According to DFT (r2SCAN), CdTe (F-43m) with Cu on 6.25% of the Cd sites (9.0×10²⁰ cm⁻³) (periodic array of neutral dopants, at the undoped r2SCAN+rVV10 lattice, site symmetry -43m) (remark: not checked against measurements) has a mean NN distance d_NN of Cu of 2.598 angstrom, a distance of Cu from the ideal lattice position of 0.00 angstrom and a mean bond distance between the atom to be replaced and its first neighbours in the perfect host crystal of 2.822 angstrom.